K2ZnO2 in Ibam, orthorhombic, gap: HSE06, wavelength: 589, thickness: 500 by an independent-particle absorption spectrum (r²SCAN, shifted to HSE06's gap) → calculated absorption onset relative to the band gap 0.07 eV, n at 589 nm 1.77, Δn at 589 nm 0.071